Simulation summary

[GGA-PBEsol] NbNiGe [P63mc], on the lattice of ZrNiGe: resistivity times mean free path, ρλ (along c) = 9.409 10⁻¹⁶ Ω m²
[GGA-PBEsol] hexagonal AlTi2 [#194]: resistivity times mean free path, ρλ (along c) = 9.611 10⁻¹⁶ Ω m²
[GGA-PBEsol] hexagonal NiLaSb [#194]: resistivity times mean free path, ρλ (along c) = 91.00 10⁻¹⁶ Ω m²
[r²SCAN] Ni2In-type dimagnesium silicide: resistivity times mean free path, ρλ (along c) = 13.36 10⁻¹⁶ Ω m²
[r²SCAN] Ir3InAl2 [P4/mmm]: resistivity times mean free path, ρλ (along c) = 10.56 10⁻¹⁶ Ω m²
[r²SCAN] Zr2InAlC [P4/mmm]: resistivity times mean free path, ρλ (along c) = 10.27 10⁻¹⁶ Ω m²
[r²SCAN] tetragonal NiLaGe [#109]: resistivity times mean free path, ρλ (along c) = 36.02 10⁻¹⁶ Ω m²
[r²SCAN] tetragonal GaAuCa4 [#123], in the Sr4AuGa lattice: resistivity times mean free path, ρλ (along c) = 33.37 10⁻¹⁶ Ω m²
[GGA-PBEsol] tetragonal Ag2PdY3 [#123], in the Sc3PdAg2 lattice: resistivity times mean free path, ρλ (along c) = 10.23 10⁻¹⁶ Ω m²
[r²SCAN] tetragonal SnScSr [#129]: resistivity times mean free path, ρλ (along c) = 28.75 10⁻¹⁶ Ω m²
[r²SCAN] tetragonal InRu3Ta2 [#123]: resistivity times mean free path, ρλ (along c) = 242.0 10⁻¹⁶ Ω m²
[GGA-PBEsol] rhombohedral Al3Ga2 [#166]: resistivity times mean free path, ρλ (along c) = 4.903 10⁻¹⁶ Ω m²